When a two-dimensional crystal of In₈Te₄Se₃S is calculated with DFT (PBE), the mean electron mass is 0.19 m_e.

We ran DFT (PBEsol) on NbTaLi₂O₆ (#146) (under uniaxial strain of +0.8% in the [0001] direction) (remark: doubtful) and found that its mean electron mass is 1.33 m_e.

We ran r2SCAN meta-GGA on ZnPbS₂ (#156) and found that its mean electron mass is 0.46 m_e.

When InBaBO₃F₂ (#190) is calculated with DFT (PBEsol), the mean electron mass is 0.49 m_e.

We ran DFT-LDA on Tl₂NCl (#31) and found that its mean electron mass is 0.32 m_e.

We ran DFT-LDA on BiSeI (Pnma) and found that its mean electron mass is 0.26 m_e.

We ran DFT (PBEsol) on SnZnMgO₄ (#74) (pressurized to 1.5 GPa) and found that its mean electron mass is 0.28 m_e.

We ran PBE+D3 on LuF3 (P-3c1) (+2.4% uniaxial strain along [0001]) and found that its mean electron mass is 0.49 m_e.

When Li2SrMgP2O8 (P-3) is calculated with DFT (PBE), the mean electron mass is 0.49 m_e.

When chalcopyrite zinc silicon diphosphide is calculated with DFT (PBEsol), the mean electron mass is 0.34 m_e. Experimentally, it has an electron mass of 0.11 m_e (300 K, Hall effect).

When AlNaSi₂O₆ jadeite (biaxially strained by +1.5% in the (001) plane) is calculated with DFT (PBE), the mean electron mass is 0.42 m_e.

When ordered W₀.₅Mo₀.₅O₃ (#4) is calculated with DFT (PBE) (remark: doubtful), the mean electron mass is 0.48 m_e.

When ordered Mg₀.₅Zn₀.₅O (#160) is calculated with r2SCAN meta-GGA, the mean electron mass is 0.28 m_e.

When monoclinic tungstic oxide (#14) (biaxially strained by +1.6% in the (001) plane) is calculated with DFT (PBEsol) (remark: doubtful), the mean electron mass is 0.34 m_e. As measured, unstrained WO3 (P21/c) has an electron mass of 0.9 m_e (298 K, approximate value).

When aluminium hydride (AlH₃) (#167) is calculated with DFT (PBEsol), the mean electron mass is 0.32 m_e.

We ran DFT (PBE) on Ge₂HfTiO₆ (#225) and found that its mean electron mass is 0.28 m_e.

When caesium tetrabromozincate (Cs₂ZnBr₄) (#62) (under uniaxial strain of +1% in the [010] direction) is calculated with r2SCAN meta-GGA, the mean electron mass is 0.38 m_e.

When w-boron nitride (under uniaxial strain of +1.2% in the [11̄00] direction) is calculated with GLLB-SC, the mean electron mass is 0.43 m_e.

When Li2BiNbO6 (R-3) (+0.5% biaxial strain in the (0001) plane) is calculated with r2SCAN meta-GGA, the mean electron mass is 0.66 m_e.

When marcasite-type osmium diantimonide (+2% axial strain along [100] at fixed cross-section) is calculated with GLLB-SC, the mean electron mass is 0.62 m_e.

We ran AM05 on PbCdSe2 (Cm) (remark: doubtful) and found that its mean electron mass is 0.68 m_e.

We ran GFN1-xTB (tight binding) on ordered Hf₀.₂₅Ti₀.₇₅O₂ (#10) (biaxially strained by -1% in the (100) plane) and found that its mean electron mass is 1.41 m_e.

When double perovskite TiLa₂MgO₆ (pressurized to 6 GPa) is calculated with DFT (PBE), the mean electron mass is 2.08 m_e.

We ran r2SCAN meta-GGA on aluminum orthotantalate (AlTaO₄) (#36) (biaxially strained by -1.5% in the (001) plane) (remark: doubtful) and found that its mean electron mass is 2.36 m_e.